{"formula": "MgCdSi2P4 (001) surface", "sg": "I-4", "case": "half a layer of CdSi termination above 2 P, from the bulk band edges", "xc": "hybrid DFT (HSE06)", "electron affinity [eV]": 3.3}
{"formula": "MnGa2O4", "sg": "Fd-3m", "xc": "r²SCAN+U", "volume [Å³ per atom]": 11}
{"formula": "InSiTe3", "sg": "C2/m", "case": "tellurium vacancy (VTe), site 4i at 0.25 0 0.26, in the growth that favours it most", "xc": "r²SCAN+rVV10 with HSE06 band edges", "formation energy with Fermi level at valence band top (charge +2) [eV]": 0.79, "formation energy with Fermi level at valence band top (charge +1) [eV]": 1.09, "formation energy with Fermi level at valence band top (charge 0) [eV]": 1.40, "formation energy with Fermi level at valence band top (charge -2) [eV]": 4.16}
{"formula": "CuAlTe0.208Se1.792", "sg": "I-42d", "case": "random alloy", "xc": "hybrid DFT (HSE06)", "theoretical band gap with spin-orbit coupling [eV]": 2.19, "theoretical gap bowing [eV]": 1.05}
{"formula": "C8H4ClN2OTl (012) surface", "sg": "P2_1/c", "case": "H termination above 2 H (out of TlH2), Tl (out of TlH2) and C, from the bulk band edges", "xc": "r²SCAN+rVV10", "electron affinity [eV]": 2.7}
{"formula": "hexagonal trilithium phosphide", "case": "phosphorus vacancy (VP)", "xc": "DD-RSH-CAM", "remark": "further charges may be stable", "transition level above valence band (+2/+1) [eV]": 0.59, "transition level below conduction band (+2/+1) [eV]": 1.10, "transition level above valence band (+1/0) [eV]": 1.65, "transition level below conduction band (+1/0) [eV]": 0.04}
{"formula": "La2Y3Si4", "sg": "P21/c", "case": "(001) surface, ending in Y over La", "xc": "DFT (r2SCAN)", "work function [eV]": 2.8}
{"formula": "SrMn2As2 (103) surface", "sg": "I4/mmm", "case": "Mn termination above As, from the bulk band edges", "xc": "DFT (r2SCAN)", "ionization potential [eV]": 3.7}
{"formula": "gamma-BiBO", "case": "chlorine on the oxygen site (ClO), site 4e at 0.23 0.58 0.94", "xc": "r²SCAN with HSE06 band edges", "remark": "further charges may be stable", "transition level above valence band (+1/0) [eV]": 3.88, "transition level below conduction band (+1/0) [eV]": 1.06}
{"formula": "MgBeS2", "sg": "I-42d", "case": "nitrogen on the sulfur site (NS)", "xc": "r²SCAN with HSE06 band edges", "emission width at 300 K (electron capture at charge 0) [eV]": 0.54}
{"formula": "NiFeGeO4", "sg": "Fd-3m", "case": "randomly mixed alloy", "xc": "hybrid DFT (HSE06)", "theoretical band gap [eV]": 1.9}
{"formula": "Cu2InAlSe4", "sg": "I-42m", "case": "indium vacancy (VIn)", "xc": "r²SCAN with HSE06 band edges", "remark": "further charges may be stable", "unpaired electrons (charge +1)": 0.00, "unpaired electrons (charge -2)": 1, "unpaired electrons (charge -3)": 0.00}